First-principles data

PET-OMat-S (machine-learned potential) run on cubic MoGa3 in Pm-3m finished: ΔH_f = 0.1 eV/atom
r2SCAN+SOC run on LaAg2Al2 in I4/mmm finished: ΔH_f = -0.4 eV/atom
RPA@r2SCAN run on hexagonal RuIr in P-6m2 finished: ΔH_f = -0.1 eV/atom
r2SCAN run on tetragonal Ir2ZnGa in P4/mmm finished: ΔH_f = -0.4 eV/atom
PBEsol run on tetragonal Ba3Ca in P4/mmm finished: ΔH_f = 0.0 eV/atom
r2SCAN run on tetragonal Fe4Al3 in I4/mmm finished: ΔH_f = -0.2 eV/atom
PBEsol run on tetragonal ZnInGaS4 in I-4 finished: ΔH_f = -0.7 eV/atom
r2SCAN+D3(BJ) run on trigonal Ti2S3Te in P3m1 finished: ΔH_f = -1.4 eV/atom
PBEsol run on monoclinic K2Li4LaAcAs4 in C2/m finished: ΔH_f = -0.9 eV/atom
r2SCAN run on Zr5Sn3O16 in P1 finished: ΔH_f = -3.0 eV/atom
r2SCAN run on rhombohedral BaNiGa2 in R-3m finished: ΔH_f = -0.4 eV/atom
MS-B86bl run on rhombohedral PbB2HfS6 in R-3 finished: ΔH_f = -0.6 eV/atom